First-principles data

At the transition-state theory on optB88-vdW//r2SCAN+rVV10 level, MoO2Cl2 adsorbed on a full inhibitor layer of (dimethylamino)trimethylsilane (bound by SiMe3(NMe2) → SiC5H14N* + ½ H2; 1.9 per nm²) on bare Ru(0001) slab (1.57 nm² cell) (remark: not checked against measurements; it binds more strongly between the inhibitors; with estimated vibrations) shows an Arrhenius desorption activation energy of the intact molecule at 400 °C of 0.85 eV, a base-10 logarithm of the rate constant for desorption of the intact molecule in s⁻¹ at 250 °C of 9.2, a base-10 logarithm of the rate constant for desorption of the intact molecule in s⁻¹ at 400 °C of 11.0 and a base-10 logarithm of the rate constant for desorption of the intact molecule in s⁻¹ at 550 °C of 12.2.
According to transition-state theory on rev-vdW-DF2//r2SCAN+rVV10, Hf(NO3)4 adsorbed on methylated a-SiO2 slab modeling SiOCH, bearing 2.8 Si-CH3 groups and 1.4 OH groups per nm² (1.45 nm² cell) (remark: not checked against measurements; one patch of a glass that a learned potential made; the slab may have a lower form) has an Arrhenius desorption activation energy of the intact molecule at 250 °C of 0.71 eV, a base-10 logarithm of the rate constant for desorption of the intact molecule in s⁻¹ at 150 °C of 10.9 and a base-10 logarithm of the rate constant for desorption of the intact molecule in s⁻¹ at 250 °C of 12.5.
At the transition-state theory on ωB97M-V//r2SCAN+rVV10 level, bis(ethylcyclopentadienyl)ruthenium adsorbed on a full inhibitor layer of acetylacetone (enol) (bound by Hacac + OH* → C5H7O2* + H2O; 3.6 per nm²), less one molecule per cell, on a-Al2O3 with a surface OH coverage of 7.2 per nm² (1.11 nm² cell) (remark: not checked against measurements; one patch of a glass that a learned potential made; the slab has a lower form; with estimated vibrations) shows an Arrhenius desorption activation energy of the intact molecule at 250 °C of 0.76 eV, a base-10 logarithm of the rate constant for desorption of the intact molecule in s⁻¹ at 150 °C of 9.2, a base-10 logarithm of the rate constant for desorption of the intact molecule in s⁻¹ at 250 °C of 11.0 and a base-10 logarithm of the rate constant for desorption of the intact molecule in s⁻¹ at 350 °C of 12.1.
According to transition-state theory on optB88-vdW//r2SCAN+rVV10, bis(tert-butylimido)bis(dimethylamido)molybdenum adsorbed on a full inhibitor layer of bis(dimethylamino)dimethylsilane (bound by SiMe2(NMe2)2 → SiC4H12N* + C2H6N*; 1.3 per nm²), less one molecule per cell, on bare W(110) slab (1.48 nm² cell) (remark: not checked against measurements; with estimated vibrations) has an Arrhenius desorption activation energy of the intact molecule at 250 °C of 1.13 eV, a base-10 logarithm of the rate constant for desorption of the intact molecule in s⁻¹ at 150 °C of 6.2, a base-10 logarithm of the rate constant for desorption of the intact molecule in s⁻¹ at 250 °C of 8.8 and a base-10 logarithm of the rate constant for desorption of the intact molecule in s⁻¹ at 350 °C of 10.5.
According to transition-state theory on rev-vdW-DF2//r2SCAN+rVV10, HfCl4 adsorbed on a full inhibitor layer of CF3COOH (bound by CF3COOH + NH2* → C2O2F3* + NH3; 3.4 per nm²) on amorphous Si3N4 with 4.3 NH2 and 4.3 NH per nm² (1.16 nm² cell) (remark: not checked against measurements; one patch of a glass that a learned potential made; the slab has a lower form; with estimated vibrations) has an Arrhenius desorption activation energy of the intact molecule at 250 °C of 0.68 eV, a base-10 logarithm of the rate constant for desorption of the intact molecule in s⁻¹ at 150 °C of 10.8 and a base-10 logarithm of the rate constant for desorption of the intact molecule in s⁻¹ at 250 °C of 12.3.
At the transition-state theory on rev-vdW-DF2//r2SCAN+rVV10 level, pentakis(dimethylamido)tantalum adsorbed on bare Mo(110) slab (1.12 nm² cell) (remark: this method missed its lab check on desorption; the adsorbed molecule has a nearly broken bond) shows an Arrhenius desorption activation energy of the intact molecule at 250 °C of 2.19 eV, a base-10 logarithm of the rate constant for desorption of the intact molecule in s⁻¹ at 150 °C of -3.8, a base-10 logarithm of the rate constant for desorption of the intact molecule in s⁻¹ at 250 °C of 1.2, a base-10 logarithm of the rate constant for desorption of the intact molecule in s⁻¹ at 350 °C of 4.5 and a base-10 logarithm of the rate constant for desorption of the intact molecule in s⁻¹ at 450 °C of 7.0.
According to transition-state theory on HSE06-D3(BJ)//r2SCAN+rVV10, (cyclopentadienyl)tris(dimethylamido)hafnium adsorbed on a full inhibitor layer of iodoethane (bound by EtI → C2H5* + I*; 1.7 per nm²) on a-HfO2 with a surface OH coverage of 6.7 per nm² (1.19 nm² cell) (remark: not checked against measurements; one patch of a glass that a learned potential made; with estimated vibrations) has an Arrhenius desorption activation energy of the intact molecule at 250 °C of 1.06 eV, a base-10 logarithm of the rate constant for desorption of the intact molecule in s⁻¹ at 150 °C of 6.5, a base-10 logarithm of the rate constant for desorption of the intact molecule in s⁻¹ at 250 °C of 8.9 and a base-10 logarithm of the rate constant for desorption of the intact molecule in s⁻¹ at 350 °C of 10.6.
According to transition-state theory on optB88-vdW//r2SCAN+rVV10, RuO4 adsorbed on a full inhibitor layer of ethanol (bound by EtOH → C2H5O* + ½ H2; 6.7 per nm²), less one molecule per cell, on clean TiN (100) facet (1.78 nm² cell) (remark: not checked against measurements; with estimated vibrations) has an Arrhenius desorption activation energy of the intact molecule at 250 °C of 5.66 eV, a base-10 logarithm of the rate constant for desorption of the intact molecule in s⁻¹ at 150 °C of -49.7, a base-10 logarithm of the rate constant for desorption of the intact molecule in s⁻¹ at 250 °C of -36.8 and a base-10 logarithm of the rate constant for desorption of the intact molecule in s⁻¹ at 350 °C of -28.0.
According to transition-state theory on optB88-vdW//r2SCAN+rVV10, tetraisopropoxohafnium adsorbed on a-TiO2 with a surface OH coverage of 4.1 per nm² (1.46 nm² cell) (remark: not checked against measurements; one patch of a glass that a learned potential made) has an Arrhenius desorption activation energy of the intact molecule at 250 °C of 2.89 eV, a base-10 logarithm of the rate constant for desorption of the intact molecule in s⁻¹ at 150 °C of -10.9, a base-10 logarithm of the rate constant for desorption of the intact molecule in s⁻¹ at 250 °C of -4.3, a base-10 logarithm of the rate constant for desorption of the intact molecule in s⁻¹ at 350 °C of 0.1 and a base-10 logarithm of the rate constant for desorption of the intact molecule in s⁻¹ at 450 °C of 3.3.